At the r2SCANh level, Ga2LiPS2 (space group No. 36) shows an electronic permittivity of 5.54, a lowest optical vibration at Γ of 68 cm⁻¹ and a highest vibration at Γ, with the longitudinal shift of 437 cm⁻¹.
At the optB86b-vdW level, AcN (space group R3m) shows a formation energy of -1.26 eV per atom.